DFT results

cubic Ir [Fm-3m] (under [210] uniaxial tensile stress) was studied in DFT-r2SCAN, where its transverse strain perpendicular to the loading direction and to [001] at 1% tensile strain equals -0.2 %, its transverse strain perpendicular to the loading direction and to [001] at 2.5% tensile strain equals -0.4 %, its transverse strain perpendicular to the loading direction and to [001] at 5% tensile strain equals -0.8 % and its transverse strain perpendicular to the loading direction and to [001] at 7.5% tensile strain equals -1.1 %.

A surface Si atom (bonded to 4 O, and to O of the adsorbate; 1.5 Å below the adsorbate-free surface's top heavy atom) beside intact adsorbed acetylacetone (enol) on SiO<sub>2</sub> (amorphous, dried, strained and exposed Si, free OH: 1.4/nm²) (coverage 0.69 × 10¹⁴ cm⁻²) was studied in r2SCAN on r2SCAN+rVV10 geometries (remark: one small patch, and a learned potential made the glass; the surface is metastable, as it has a lower form; at best metastable, as a reacted form is lower), where its ground-state QTAIM charge of Si equals 3.24 e and its Q<sub>Bader</sub> of Si (final state, incl. core-hole charge) equals 3.37 e.

a Si₂Ge≡Si• defect at a HfO<sub>2</sub>/SiO<sub>2</sub> dielectric on Si<sub>0.75</sub>Ge<sub>0.25</sub>(001) pseudomorphic to Si (0.4 Å into the Si0.75Ge0.25 from interface 1, the upper (001) face of Si0.75Ge0.25 against SiO2, total charge +1, reaction: Si-H → bare Si + H in a nearby bond) was studied in DFT-r2SCAN (remark: one path at one site in one model; the products have a lower arrangement; the same calculation in HSE06 missed its lab check), where its energy of the final state relative to the neutral passivated site alone and a hole at the valence edge of Si0.75Ge0.25 equals 2.09 eV.

the gas-phase ligand exchange MoCl4 + SiH(CH3)3 → MoHCl3 + SiCl(CH3)3 was studied in ωB97X-D3(BJ), where its length of the new molybdenum–hydrogen bond in the first reaction product equals 1.65 Å, its Mayer bond order (MBO) of the newly formed Mo–H bond in the first product equals 0.98, its Hirshfeld partial charge on the Mo atom of the first product equals 0.57 e, its Si-Cl distance (new bond, second product) equals 2.08 Å, its Mayer's bond order for the new silicon-chlorine bond in the second-listed product equals 1.09 and its Hirshfeld (stockholder) charge on the second product's Si atom equals 0.39 e.

An Al atom (bonded to 3 C, and to 2 Ru and Al of the surface) of intact adsorbed AlMe3 on clean RuAl(110) surface (coverage 1.00 × 10¹⁴ cm⁻²) was studied in PBEsol ΔSCF on r2SCAN+rVV10 geometries (remark: its lab check passed, but had no case like this), where its Al 2p3/2 chemical shift referenced to the substrate's own Al 2p3/2 line equals 1.05 eV.

a free-standing (100) slab of polar orthorhombic (Pca21) Hf<sub>0.5</sub>Zr<sub>0.5</sub>O<sub>2</sub> with 6 cation layers (polar axis c, Hf and Zr in alternate planes, 1×2 cell, bare, doped with 2 La for Hf and 1 O vacancy per 51 Å² cell, dopants in the outermost cation layer at the face with the lower vacuum level before doping) was studied in PBEsol on r2SCAN+rVV10 geometries (remark: the same calculation in r2SCAN+rVV10 missed its lab check; the doped film is only metastable; the doped film is only metastable with the dopants in the middle), where its relative energy of La at this site vs. the film center (negative if more stable here) equals -1.252 eV per La.

Within optB88-vdW//rev-vdW-DF2, the reaction Al(CH3CH(CH3)O)(CH3)2* → Al(CH3CH(CH3)O)(CH3)* + CH3* on Al-terminated γ-TiAl(110) (remark: this method puts whole depositions too far uphill) is found to have a reaction energy with each species adsorbed separately of 0.03 eV.

Within HSE06 on r2SCAN geometries, an O atom (bonded to 1 In and 2 Zn; to 2 In and 2 Zn without the defect; 3.30 Å from the defect) at an O vacancy holding one H (charge +1; as H on metal; the missing O was bonded to 1 In, 1 Ga and 1 Zn; nearest metals In at 1.8 Å, Zn at 2.5 Å, Ga at 2.6 Å, In at 3.2 Å and Zn at 3.4 Å) in a-In–Ga–Zn–O with cation ratio In:Ga:Zn = 1:1:4 (remark: such values missed their lab check; a learned potential made the glass) is found to have a ¹⁷O quadrupole coupling C_Q (eQV_zz/h) of 4.71 MHz.